With binary-encounter-Bethe (BEB) theory on G0W0 levels//ωB97X-D3(BJ), we obtain for gaseous N2F4 (name: tetrafluorohydrazine) (remark: not checked against measurements) an electron energy at the peak of the ionization cross section of 118 eV.
With r²SCAN, we obtain for an added bromine atom in amorphous Ti37Al27C36 (in one cell, at the most stable site, with nearby atoms Al 2.47, Al 2.76, Ti 2.77, Ti 2.77, Ti 2.87 Å away, without zero-point energy) (remark: not checked against measurements; a site's energy may be too low, if the glass itself settled; a most stable site has a host atom moved to another place, and a lower one may have been missed; a learned potential made the glass) a solution energy at the most stable site (per atom, from Br2 gas) of 0.09 eV.
Calculations on one impact of a neutral 50 eV Ar atom on single MoS2 sheet (55° off normal, 0 K slab, initial line of flight 1.18 and 1.53 Å from two S atoms of the top layer, depth z positive into the slab from the outermost host atom) with r2SCAN molecular dynamics (remark: one trajectory, not a mean) yield a depth of the projectile (at 0.8 fs) of -3.60 Å, a depth of the projectile (at 5 fs) of -3.23 Å, a depth of the projectile (at 9.2 fs) of -2.86 Å, a depth of the projectile (at 13.4 fs) of -2.49 Å, a depth of the projectile (at 17.6 fs) of -2.12 Å and a depth of the projectile (at 21.9 fs) of -1.76 Å.
With RPBE//r2SCAN+rVV10, we obtain for the etch step (*Si)SiF3 + F2(g) → *SiF + SiF4(g) (F2 breaking the last Si-Si back bond; once the site has reacted with 2 F2) on Si0.5Ge0.5(100)-2×1 capped with one F per dimer atom (Si site with initial bonds d(Si–F) = 1.56, 1.59 and 1.60 Å, d(Si–Si) = 2.34 Å, A_cell = 1.22 nm²) (remark: not checked against measurements; one random arrangement of the alloy) an adsorption energy before reaction (negative if bound) of 0.19 eV.
With RPBE//rev-vdW-DF2, we obtain for SiH3Cl* dissociation into SiH2Cl* and H* on the Si-terminated (112) surface of tetragonal MoSi2 with 8.1 preadsorbed Cl atoms per nm² (1.24 nm² surface supercell) (remark: the layer has a lower arrangement that the search missed; the surface itself rearranges; the layer rearranges into a higher form than its reference, and a lower one may exist; may include a further rebuilding of the surface) an energy of the transition state relative to the gas-phase reactant of 2.62 eV and an energy of the transition state less that on the clean surface, both relative to the gas of 2.14 eV.
Calculations on a Si atom (bonded to 4 O at 1.59 to 1.80 Å; 2.7 Å from the defect's centre; 4.5 Å into the amorphous SiO2 from the interface) at an O vacancy (charge +2; 5.7 Å into the amorphous SiO2 from the interface) in a stack of Hf0.5Zr0.5O2 (orthorhombic, (100) orientation) on SiO2 (amorphous) with HSE06 ΔSCF (remark: atoms' shifts narrowly missed their lab check; one small model of the interface; the alloy is an ordered stand-in; includes a wider rearrangement of the stack; the frozen core made Si's shifts 12% too large in test molecules) yield a core-level Si 2p binding-energy shift (relative to the mean line inside the amorphous SiO2 without the defect) of 1.23 eV.
Calculations on an O atom (bonded to C, and to Ti of the surface) of intact adsorbed acetone on clean (101) face of TiO2 in the anatase structure (surface concentration Γ = 0.86 nm⁻²) with r2SCAN ΔSCF on r2SCAN+rVV10 geometries yield a core-level O 1s binding energy (from the vacuum level of the adsorbate-free surface, calibrated to one measured line) of 538.27 eV, a core-level O 1s binding-energy shift (relative to the substrate's own line) of 2.68 eV, an initial-state part of the O 1s shift (relative to the substrate's own line) of 1.02 eV and a final-state (screening) part of the O 1s shift (relative to the substrate's own line) of 1.66 eV.
With r2SCAN ΔSCF on r2SCAN+rVV10 geometries, we obtain for a surface Zr atom (bonded to 6 O, and to I of the adsorbate; 1.4 Å below the adsorbate-free surface's top heavy atom; one of 4 alike) beside intact adsorbed HfI4 on bare monoclinic ZrO2(-111) (coverage 0.75 per nm²) (remark: its lab check passed, but had no case like this; its calibration, in a metal, may not carry over; less sure for a transition metal in a compound) a core-level Zr 3d5/2 binding energy (from the vacuum level of the adsorbate-free surface, calibrated to one measured line) of 186.52 eV.